First-principles data

1. Zn2AsN3 (space group Cmc21): a fit to the RPA's screening (on r2SCAN's bands) range-separation parameter μ 1.43 Å⁻¹
2. Ca2YNbO6 (10-1) surface (space group P2_1/c): r2SCAN ionization potential 5.82 eV